Calculated properties

HfS3 (space group Cmcm), +2% biaxial strain in the (010) plane, other dimensions held by rev-vdW-DF2 -> calculated band gap 1.00 eV; vs expt.: unstrained HfS3 (ZrSe3 type, P21/m): optical gap = 2.8 eV (optical absorption)
CaPb3Ge2O8 (space group #5), uniaxially strained by +0.5% along [010] by PBEsol (remark: doubtful) -> hole mass (harmonic mean over directions) 1.204 m_e